| Compound | Symmetry | Theory | Calculated E_g [eV] |
|---|---|---|---|
| monoclinic Cs3TiCl6 | #15 | HSE06 | 2.82 |
| monoclinic CuTiF6 | #15 | HSE06 | 4.60 |
| tetragonal NpTa4O12 | #139 | HSE06 | 3.56 |
| Cs2LiMnCl6 | C2/m | HSE06 | 1.62 |